Formula; Symmetry; Case; Functional; Remark; Result
4H-SiC; P63mc; B on C's site next to a vacancy of C, on the quasi-cubic site of C and the quasi-cubic site of C, net spin 1 μB at charge 0 and 0 μB at charge -1; DD-r²SCAN; -; "generalized coordinate change ΔQ, charge states 0/-1 1.90 amu^½ Å; peak atomic displacement for the 0/-1 charge-state pair 0.17 Å"
monoclinic ZrO2; P21/c; Cu on Zr's site, net spin 1 μB at charge 0 and 0 μB at charge -1; HISS; the spin is unsure; "generalized coordinate change ΔQ, charge states 0/-1 2.87 amu^½ Å; peak atomic displacement for the 0/-1 charge-state pair 0.19 Å"
cubic diamond (C); -; Al–vacancy pair (VC–AlC), M_tot = 0 μ_B at q = +1, M_tot = 1 μ_B at q = 0; DD-r²SCAN; -; "generalized coordinate change ΔQ, charge states +1/0 0.53 amu^½ Å; peak atomic displacement for the +1/0 charge-state pair 0.08 Å"
rhombohedral LaAlO3; -; Cu at the Al position (CuAl), M_tot = 2 μ_B at q = 0, M_tot = 1 μ_B at q = -1; r2SCAN; -; "generalized coordinate change ΔQ, charge states 0/-1 2.10 amu^½ Å; peak atomic displacement for the 0/-1 charge-state pair 0.11 Å"